Compound, Symmetry, System, Functional, Result
CdB2PbO6, R-3, "+2.4% biaxial strain in the (10-10) plane, other dimensions held", GGA-PBEsol, computed minimum direct energy gap 1.574 eV
CsRb2Ir3Se6, #8, -, HSE06, computed minimum direct energy gap 2.127 eV
Ca2CdIBr5, #8, "uniaxial [010] strain of +2.4%, laterally clamped", HSE06+D3(BJ), "computed minimum direct energy gap 3.985 eV; strain energy 2.533 meV atom⁻¹; σ (uniaxial, tension positive) 1.049 GPa"
KZrF5, Immm, -1% biaxial strain in the (001) plane, HSE06, computed minimum direct energy gap 8.319 eV